Calculated properties

HSE06-D3(BJ)//r2SCAN+rVV10 gives the reaction C2H5* + H* → C2H6(g) (recombinative desorption) at a threefold atom at the trench's edge and the dimer atom that it bears (Ga-C2H5 and As-H) on β2 phase of the otherwise clean GaAs(001)-(2×4) surface (2.55 nm² cell) (remark: not checked against measurements; the surface rearranged as it relaxed) a reaction energy ΔEr to the isolated products of 0.18 eV, a reaction energy ΔE before by-product desorption, products adsorbed of -0.21 eV and an E_des of the gaseous product of 0.38 eV. DD-PBE0 on HSE06 geometries gives the Ir_Ti defect in tetragonal SrTiO3 (charge +2, spin 3/2, about C1 symmetry, nucleus: O with 1 Ir at 1.89 Å, 1 Ti at 2.13 Å and 2 Sr at 2.72 to 2.76 Å, 1.89 Å from the atom with the most spin) (remark: some of the distortion may be the host's own) an isotropic hyperfine parameter a for ¹⁷O of -4.68 MHz, a uniaxial hyperfine constant b of the oxygen-17 nucleus (A∥ = a + 2b) of 6.56 MHz, an eQV_zz/h at the ¹⁷O nucleus of -4.99 MHz and a net unpaired spin inside the atomic Voronoi polyhedron of 0.236 electrons. r2SCAN+rVV10 gives the etch step (*N)(*O)2Si(NH2) + HF(g) → (*N)(*O)SiF(NH2) + *OH (HF breaking the Si-O back bond, with a neighbouring group of the surface as the proton's relay) on amorphous Si2N2O with 1.7 NH2, 3.4 OH and 3.4 NH per nm² (at the Si that starts bonded to O at 1.63, O at 1.64, N at 1.71 and N at 1.72 Å, whose 1.63 Å bond breaks, 1.18 nm² cell) (remark: one patch of a glass that a learned potential made; one site of one small amorphous model; the surface is metastable, as it has a lower form) a vibrational zero-point correction to ΔE‡ with respect to the pre-reaction adsorption complex of 0.00 eV, a ΔZPE (separated reactants → TS) of 0.11 eV and a ΔZPE_ads (before reaction) of 0.1 eV. harmonic transition-state theory on optB88-vdW//rev-vdW-DF2 predicts that the reaction H2O* + O* → 2 OH* on Si-terminated NbSi2(10-12) precovered with 13.7 O per nm² (1.53 nm² cell) (remark: the same calculation in rev-vdW-DF2 missed its lab check on clean surfaces' barriers; the surface itself rearranges; the layer rearranges into a lower form than its reference; the layer rearranges into a higher form than its reference, and a lower one may exist; the layer has a lower arrangement that the search missed; may include a further rebuilding of the surface; the barrier may be too low, as DFT didn't follow the whole path) has a log10 of the forward rate constant in s⁻¹ at 200 °C, per site at unit coverages of 13.0, a log10 of the forward rate constant in s⁻¹ at 300 °C, per site at unit coverages of 13.1 and a log10 of the forward rate constant in s⁻¹ at 400 °C, per site at unit coverages of 13.1. ωB97M-V/SMD//B3LYP-D4 predicts that the first transition state in the aqueous cleavage of the Si-N bond of Si(NHSiH3)(NH2)2-NH2 (a cluster model of silicon nitride) by two HF (3 further explicit waters, etchant at 1 mol/L, its parts already together, associative path; at this point: Si-F forms) has a Wiberg bond index of the Si–N bond to the leaving group of 0.52, a net atomic charge of the silicon centre from intrinsic atomic orbitals of 1.75 e, a net atomic charge of the leaving N from IAO population analysis of -0.78 e and a forming-bond Si–F Wiberg index of 0.13. r2SCAN on r2SCAN+rVV10 geometries gives reacted Si2Cl6 (split into Cl5Si2 (on P) and Cl (on In)) on bare InP(110) (coverage 0.68 per nm²) (remark: other products may be lower) a ΔE_vac (adsorbate-covered minus adsorbate-free surface) of 0.15 eV. harmonic transition-state theory on r2SCAN+rVV10//rev-vdW-DF2 predicts that the reaction Ir(C2H4)2(Cp)* → Ir(C2H4)(Cp)* + C2H4* on Ir(111) precovered with 5.6 CO per nm² (1.61 nm² cell) (remark: the same calculation in rev-vdW-DF2 missed its lab check on clean surfaces' barriers; DFT didn't follow the whole path; may be too fast, as any rise to the separated fragments isn't counted) has a log10 of the forward rate constant in s⁻¹ at 200 °C of -1.0, a log10 of the forward rate constant in s⁻¹ at 300 °C of 1.2, a log10 of the forward rate constant in s⁻¹ at 400 °C of 2.8 and a log10 γ (reaction probability per gas-phase collision with the surface, no blocking by the layer, 300 °C) of -6.6. HSE06 on r2SCAN geometries predicts that Zn2SnO4 (P4122) with 12.5% of the Zn sites occupied by Ti (3.1×10²¹ cm⁻³) (periodic array of neutral dopants, site beside 6 O, at the undoped r2SCAN lattice, no spin-orbit coupling) (remark: not checked against measurements) has an electron Fermi energy (EF − Ec) with the donors replaced by host atoms and their electrons compensated by jellium of 2.056 eV. LAK on r2SCAN geometries predicts that amorphous In-Ga-O with In:Ga = 1:5 (defect-free) (remark: such values missed their lab check; a learned potential made the glass) has an average magnitude of the ⁷¹Ga quadrupole coupling constant C_Q, maximum of 8 quenched samples of 18.7 MHz and a 1σ spread of the average magnitude of the ⁷¹Ga nuclear quadrupole coupling constant (C_Q) over 8 quenched structures of 0.9 MHz. r2SCAN + Kubo-Greenwood on PBEsol geometries gives random substitution of copper by nickel in tetragonal Al2 Cu1 [I4/mcm, #140] (24.8 per 100 lattice sites, or 74% of the Cu sites, atoms at rest, averaged over directions) (remark: the extrapolation to zero broadening is over 20% unsure; may be somewhat high, as the method gives the perfect crystal a resistivity too) an electrical resistivity in the T → 0 limit of 4.8 uOhm cm and a ρ_res/c (c = defect concentration) of 0.19 μΩ cm per % of sites. LAK on r2SCAN geometries predicts that an O atom (bonded to 3 Ga; 3.09 Å from the defect) at interstitial H (charge +1; as a hydroxyl; nearest metals Ga at 2.4 Å, Ga at 2.5 Å, Ga at 2.9 Å, Ga at 3.1 Å and Zn at 3.3 Å) in amorphous Ga-Zn-O with Ga:Zn = 5:1 (remark: such values missed their lab check; a learned potential made the glass) has a ¹⁷O quadrupolar coupling constant C_Q of 5.85 MHz. r2SCAN+rVV10 predicts that a vacuum-separated HfO2 (011) slab containing 8 cation planes and constructed from the antipolar orthorhombic structure (space group Pbca) (indexed on a 10.0 × 5.2 × 5.0 Å cell, with 6 H2O taken up on each face per 72 Å² cell) (remark: not checked against measurements) has a mean cation–anion bond length in cation layer 1 (numbered from the surface, average of the two faces) of 2.114 Å, a mean cation–anion bond length in cation layer 2 (numbered from the surface, average of the two faces) of 2.133 Å, a mean cation–anion bond length in cation layer 3 (numbered from the surface, average of the two faces) of 2.131 Å and a mean cation–anion bond length in cation layer 4 (numbered from the surface, average of the two faces) of 2.133 Å. HSE06-D3(BJ)//r2SCAN+rVV10 gives the etch step (*N)SiF3 + H2O(g) → *NH + SiF3(OH)(g) (H2O breaking the last Si-N back bond; once the site has reacted with 2 HF) on β-Si3N4(0001) with 6.0 F and 6.0 NH per nm² (1.50 nm² cell) (remark: not checked against measurements) an adsorption energy E_ads before reaction (negative = exothermic) of -0.44 eV, a ΔE_rxn with reactants and products at infinite separation of -0.41 eV, a relative energy of the adsorbed product state (separated reactants = 0) of -0.71 eV and a desorption energy of the gas-phase product of 0.30 eV. r2SCAN+rVV10 gives the reaction Ba(PMe3)* + 2 F* → Ba vacancy + BaF2(PMe3)(g) at a top Ba atom (originally bonded to 7 F) on BaF2 (111) surface (1.48 nm² cell) (remark: not checked against measurements) a desorption energy of the etching product of 5.92 eV. harmonic transition-state theory on rev-vdW-DF2 predicts that Mo(NH3)I4* → Mo(NH2)I4* + H* on the Mo/N-terminated β-Mo2N(001) surface (remark: this method missed its lab check on barriers; close to its periodic image, so may depend on the cell's size; only an estimate, as no saddle converged; a reactant or product has no intact minimum) has a common logarithm of the rate constant of the back reaction in s⁻¹ per site, at 300 °C and unit coverages of -2.6. r2SCAN molecular dynamics predicts that one impact of a neutral 50 eV Ar atom on Si0.5Ge0.5(100)-(2×1), with one Cl on each dimer atom (incident along the normal, aimed at a point 0.1 Å from the highest Si atom, on a line that passes 0.64 Å from Cl 1.9 Å above the top and 0.10 Å from Si at the top, slab at 0 K, depths below the host's highest atom, negative above it) (remark: one trajectory, not a mean) has a distance from the impinging particle to its closest neighbor after 0.8 fs of simulation time of 3.68 Å, a distance from the impinging particle to its closest neighbor after 5 fs of simulation time of 3.04 Å, a distance from the impinging particle to its closest neighbor after 9.2 fs of simulation time of 2.42 Å, a distance from the impinging particle to its closest neighbor after 13.5 fs of simulation time of 1.83 Å, a distance from the impinging particle to its closest neighbor after 18.5 fs of simulation time of 1.44 Å and a distance from the impinging particle to its closest neighbor after 26 fs of simulation time of 2.00 Å. harmonic transition-state theory on optB88-vdW//rev-vdW-DF2 gives the reaction Al(C2H5)(Cp)* → Al(C2H5)* + (Cp)* on Al/Ru-terminated RuAl(110) (remark: the same calculation in rev-vdW-DF2 missed its lab check on barriers) a common logarithm of the rate constant of the back reaction in s⁻¹ per site, at 300 °C and unit coverages of 9.2. a mean-field microkinetic model on optB88-vdW//rev-vdW-DF2 (worse than guessing on published processes) gives thermal ALD of ScSi on Sc/Si-terminated ScSi(010) (axes c < a < b) from Sc(MeCp)3, then SiH2Cl2 (doses: 10 Pa for 2 s then 100 Pa for 10 s, with 5 s purges) (remark: this model missed its lab check; the model has no silicide that is richer in Si; growth from the precursor alone may be false; the precursor already loosens a ligand as it lands; the model has no sink for the precursor's carbon, so any that stays limits growth; no growth of ScSi; that may be false, as this functional puts deposition too far uphill) a net growth per cycle (GPC) of Sc at 100 °C of 0.00 atoms/nm². RPBE//rev-vdW-DF2 gives HCOOH on Ru(0001) + 1.3 chd/nm² precoverage (1.59 nm² cell, chd: 1,3-cyclohexadiene) (remark: the same calculation in rev-vdW-DF2 missed its lab check on clean surfaces; the search may have missed a lower arrangement of the layer; the clean surface's cell may differ in width) a change in E_ads with respect to the pristine surface (positive = less strongly bound) of 0.18 eV. r2SCAN+rVV10 gives MoO2Cl2 on clean NiO(100) (coverage 0.73 per nm², intact) (remark: no Hubbard U) a shortest Cl_ads–Ni_surf bond distance of 2.37 Å, a shortest O_ads–Ni_surf bond distance of 2.03 Å, a shortest Mo_ads–O_surf bond distance of 2.00 Å, a maximum change in Mo–Cl bond length upon adsorption of 0.215 Å and a maximum change in Mo–O bond length upon adsorption of 0.057 Å. DFT-HSE06 predicts that the Y_Zr–V_O center in m-ZrO2 (in its lowest form at each charge) (remark: not checked against measurements) has a V_rel (q = -1, EF = VBM) of 4.2 Å^3, a relaxation volume in charge state -1 with the Fermi level at the conduction band minimum of 4.8 Å^3, a strain derivative of the defect formation energy, dE_f/dε, for biaxial tension in the (001) plane, q = -1, EF at the VBM of -93 meV/% and a ∂E_form/∂ε for [100] uniaxial loading with free lateral relaxation, tensile strain positive, charge -1, Fermi energy at the VBM of -53 meV/%. DFT-r2SCAN predicts that the Nb_Hf defect in cubic Hf1 N1 [Fm-3m, #225] (rich limits set by the pure elements or spontaneous vacancies, ignoring other compounds) (remark: not checked against measurements) has a heat of solution of bulk niobium at the Hf-rich limit of 0.80 eV and a heat of solution of bulk niobium at the N-rich limit of -0.09 eV. ωB97X-D3(BJ) gives NbCl5 + SiHCl → Nb(SiHCl2)Cl4 (insertion, gas phase) (remark: an atom bridges the metal and another atom in the product) a d(Nb–Cl) of the broken bond in the product of 4.06 Å, a Mayer bond index for the cleaved Nb-Cl bond in the product of 0.03, a distance between the newly bonded Nb and Si atoms in the product of 2.55 Å, a MBO(Nb–Si) for the new bond in the product of 0.91, a distance between the newly bonded Si and Cl atoms in the product of 2.04 Å and a MBO(Si–Cl) for the new bond in the product of 1.20. RPBE//rev-vdW-DF2 gives the reaction Si2H6* + F* → SiH3SiH2* + HF* on Mo(321) precovered with 10.8 F per nm² (1.11 nm² cell) (remark: an adsorbed state may be short-lived; the barrier may be far too high, as the path may not begin at the reactant's lowest pose) an Ea,rev (from separately adsorbed products) of 1.70 eV.